Computed values

When Sr₃BiBr₃ in Pm3̄m, No. 221 is calculated with r2SCAN, the electron effective mass is 0.40 m_e.
When fcc Al is calculated with HSEsol, the density of states within about 0.2 eV of the Fermi level is 0.321 states/eV per atom and the mean Fermi velocity is 16.84 10⁵ m/s.